First-principles data

We ran HSE on LaLuSc2O6 (lanthanum lutetium scandium oxide) (Imm2) and found that its calculated widest gap near the Fermi level is 5.513 eV and its calculated gap between filled and empty levels is 5.513 eV.

When a Zn-for-Cd substitution (Zn_Cd) in chalcopyrite CdSiP2 (10% Zn doping) is calculated with HSE, the calculated widest gap near the Fermi level is 2.021 eV and the calculated gap between filled and empty levels is 2.021 eV. Experimentally, undoped CdSiP2 (chalcopyrite, I-42d) has a band gap of 2.1 eV (300 K).